Formula & System & Method & Remark & ZPE-uncorrected reaction energy (electronic energies only) [eV] & Gibbs free energy of reaction at 200 °C and 1 bar partial pressure of each gas [eV] & Gibbs free energy of reaction at 300 °C and 1 bar partial pressure of each gas [eV] & Gibbs free energy of reaction at 400 °C and 1 bar partial pressure of each gas [eV] \\
\hline
net ALD reaction MoCl5(g) + 5/6 (CH3)2NNH2(g) → Mo(s) + 5 HCl(g) + 5/3 HCN(g) & - & r²SCAN+rVV10//rev-vdW-DF2 & this method missed its lab check, putting depositions too far uphill & 3.62 & -0.21 & -0.88 & -1.55 \\
reaction Ru(Me-amd)2(CO)2(g) + SiH4(g) → Ru(s) + SiH3N(C(CH3)(NCH3))(CH3)(g) + CH3NHCHCH2(g) + CH2NH(g) + 2 CO(g) & Me-amd: N,N'-dimethylacetamidinate & RPBE//rev-vdW-DF2 & this method missed its lab check, putting depositions too far uphill & 1.95 & -0.38 & -0.84 & -1.29 \\
the reaction Ir(Me-amd)(CO)2(g) → Ir(s) + CH3CHNCH3(g) + HCN(g) + 2 CO(g) + 1/2 H2(g) & Me-amd: N,N'-dimethylacetamidinate & RPBE//rev-vdW-DF2 & this method missed its lab check, putting depositions too far uphill & 2.75 & 0.03 & -0.46 & -0.95 \\
reaction RhF6(g) + B2H6(g) → Rh(s) + 2 BF3(g) + 3 H2(g) & - & rev-vdW-DF2 & this method missed its lab check, putting depositions too far uphill & -13.55 & -15.62 & -15.99 & -16.36 \\